Simulation summary

[r2SCAN+rVV10] Co_5 cluster on α-cristobalite SiO₂(101) (4.9 Si-H/nm²), lowest heaped or upright form (remark: may include a change of the surface itself; the heaped form may be barely stable, or a saddle): shortest Co-Co distance within the cluster = 2.26 Å, shortest distance to a surface H atom = 1.58 Å, net Bader charge on the cluster = 0.35 e, net Hirshfeld spin moment on the cluster = 7.5 μB, adhesion energy against the free cluster frozen in this shape (positive if bound) = 1.16 eV